Simulation summary

Compound & Space group & System & Method & Remark & Formation energy [eV] \\
\hline
cubic ZnFe4W & No. 216 & neutral iron vacancy, supercell size: 24 atoms, reference: pure elements & r²SCAN+rVV10 & - & 1.52 \\
trigonal In3Au3Ni3Pd & No. 156 & neutral nickel vacancy (next to 5 Au, 3 In and 3 Ni), supercell size: 30 atoms, reference: pure elements & optB88-vdW & doubtful: it includes the strain energy of another functional's geometry & 0.29 \\
trigonal In3Ag3Ni4 & No. 164 & neutral carbon interstitial defect, supercell size: 30 atoms, reference: pure elements & r²SCAN+rVV10 & - & 0.48 \\
monoclinic Sn2Ge5Se2Te5 & No. 8 & neutral tin antisite on the germanium site (site 4 of 5), supercell size: 42 atoms, reference: pure elements & rev-vdW-DF2 & doubtful: it includes the strain energy of another functional's geometry & -0.28 \\
Zn2TiO4 & Fd-3m & neutral Zn vacancy, 28-atom cell, from the pure elements & r2SCAN & - & 6.05 \\
tetragonal Mg4RbSb3 & No. 123 & neutral antimony vacancy (8-fold site), supercell size: 32 atoms, reference: pure elements & PBEsol & - & 2.99 \\
K2Li2HfSe4 & C2/m & neutral Li vacancy, 27-atom cell, from the pure elements & PBEsol & - & 2.79 \\
Ta5VC3 & P3m1 & neutral V-on-Ta antisite (site 3 of 5), 36-atom cell, from the pure elements & PBEsol & - & 0.42 \\
γ′-Ni3Al & Pm-3m & neutral Al vacancy, 32-atom cell, Ni-rich & PET-OMat-S (machine-learned potential) & - & 2.01 \\
Ca2Ga5Al3 & P-4m2 & neutral Al-on-Ga antisite (site 3 of 4), 30-atom cell, from the pure elements & PBEsol & - & 0.16 \\
rhombohedral Cd3Mg2S4Te & No. 160 & neutral cadmium antisite on the magnesium site (next to 1 S and 3 Te), supercell size: 40 atoms, reference: pure elements & rMS-RPBEl & doubtful: it includes the strain energy of another functional's geometry & 1.21 \\
tetragonal GaLa2Sb4 & No. 115 & neutral gallium antisite on the lanthanum site, supercell size: 28 atoms, reference: pure elements & PBEsol & - & 3.35 \\
tetragonal Ga12TiY3 & No. 123 & neutral interstitial gallium, supercell size: 32 atoms, reference: pure elements & LDA & doubtful: it includes the strain energy of another functional's geometry & 0.07 \\
trigonal Zn2MgS3 & No. 157 & neutral sulfur antisite on the zinc site (site 2 of 2), supercell size: 36 atoms, reference: pure elements & HSE06 & doubtful: it includes the strain energy of another functional's geometry & 4.45 \\
tetragonal AlIn7Ba2 & No. 115 & neutral hydrogen interstitial defect, supercell size: 40 atoms, reference: pure elements & r2SCAN & - & 0.29 \\
orthorhombic BiAu3Sr2 & No. 69 & neutral gold vacancy (site 1 of 2), supercell size: 36 atoms, reference: pure elements & r2SCAN & - & 0.99 \\